{"compound": "NaMg5As", "space_group": "P4/nmm", "method": "r²SCAN+rVV10", "spin polarisation of the current, negative for the minority spin [%]": 0.0, "root-mean-square Fermi velocity [10⁵ m/s]": 6.10, "lowest plasma frequency of any direction [eV]": 1.72, "resistivity times mean free path [10⁻¹⁶ Ω m²]": 19.2, "resistivity times mean free path, along the best axis [10⁻¹⁶ Ω m²]": 13.9, "resistivity times mean free path, along the worst axis [10⁻¹⁶ Ω m²]": 83.8}
{"compound": "AuPdK4H8", "space_group": "C2/m, no. 12", "method": "r²SCAN+rVV10", "spin polarisation of the current, negative for the minority spin [%]": 0.0, "root-mean-square Fermi velocity [10⁵ m/s]": 3.03, "lowest plasma frequency of any direction [eV]": 1.08, "resistivity times mean free path [10⁻¹⁶ Ω m²]": 50.4, "resistivity times mean free path, along the best axis [10⁻¹⁶ Ω m²]": 34.4, "resistivity times mean free path, along the worst axis [10⁻¹⁶ Ω m²]": 122.5}
{"compound": "AlV2", "space_group": "I4/mmm, no. 139", "method": "r2SCAN meta-GGA", "spin polarisation of the current, negative for the minority spin [%]": 0.0, "lowest plasma frequency of any direction [eV]": 1.53, "highest plasma frequency of any direction [eV]": 4.40, "resistivity times mean free path [10⁻¹⁶ Ω m²]": 11.1, "product of resistivity and mean free path along the best axis [10⁻¹⁶ Ω m²]": 7.8, "resistivity times mean free path, along the worst axis [10⁻¹⁶ Ω m²]": 65.9}
{"compound": "Pt3Lu5", "space_group": "P6_3/mcm, no. 193", "method": "r2SCAN meta-GGA", "spin polarisation of the current, negative for the minority spin [%]": 0.0, "lowest plasma frequency of any direction [eV]": 2.48, "highest plasma frequency of any direction [eV]": 3.45, "resistivity times mean free path [10⁻¹⁶ Ω m²]": 18.9, "resistivity times mean free path, along the best axis [10⁻¹⁶ Ω m²]": 13.1, "resistivity times mean free path, along the worst axis [10⁻¹⁶ Ω m²]": 24.3}